Calculated properties

A surface W atom (bonded to 10 W, and to N of the adsorbate; 0.1 Å above the adsorbate-free surface's top heavy atom) beside intact adsorbed aniline on clean (110) surface of tungsten (surface concentration Γ = 0.88 nm⁻²) was studied in r2SCAN+rVV10, where its shortest bond length W-W equals 2.74 Å, its longest bond length W-W equals 3.19 Å and its bond length W-N (to the adsorbate) equals 2.28 Å.